AM05 gives orthorhombic MgGeSe3 (space group #62) a calculated energy gap of 0.0 eV.

MEAM (force field) gives body-centered cubic Ni an energy relative to fcc of 160.7 meV/atom.

r2SCAN gives orthorhombic PbV2O6 (space group #51) a CBM effective mass of 0.58 m_e.

PBEsol+DMFT gives tetragonal BaVNiP2 (space group #119) a maximum long-time d-shell magnetic moment in the paramagnetic phase of 0.754 μB, a largest instantaneous d-shell moment m_inst of 1.990 μB and a mass enhancement factor of 1.687.